one Ru atom on suspended single-layer 1H-MoS₂ with a pair of neighbouring V_S in the upper face, adsorption from the upper side, 79 sheet atoms per supercell | HSE06+rVV10 on r²SCAN+rVV10 geometries | HOMO energy relative to the vacuum level on the atom's side -5.77 eV | lowest unoccupied molecular orbital (LUMO) energy with respect to the vacuum on the atom's side of the sheet -4.53 eV
lone copper adatom on suspended monolayer 1H-MoTe₂ with one oxygen dopant replacing an Te atom of the upper face, adsorption from the upper side, 63 sheet atoms per supercell | HSE06+rVV10 on r²SCAN+rVV10 geometries | HOMO energy relative to the vacuum level on the atom's side -4.68 eV | lowest unoccupied molecular orbital (LUMO) energy with respect to the vacuum on the atom's side of the sheet -3.77 eV
one Mo atom on free-standing monolayer h-BN with a Stone-Wales defect, where it lands from above, in a periodic sheet of 72 atoms | r²SCAN+rVV10 (remark: the atom heals the defect) | HOMO energy relative to the vacuum level on the atom's side -4.40 eV | lowest unoccupied molecular orbital (LUMO) energy with respect to the vacuum on the atom's side of the sheet -1.42 eV
lone potassium adatom on suspended monolayer 1H-MoS₂ with one oxygen dopant replacing an S atom of the upper face, adsorption from the upper side, 81 sheet atoms per supercell | HSE06+rVV10 on r²SCAN+rVV10 geometries (remark: the spin state depends on the k-mesh) | HOMO energy relative to the vacuum level on the atom's side -3.82 eV | lowest unoccupied molecular orbital (LUMO) energy with respect to the vacuum on the atom's side of the sheet -3.53 eV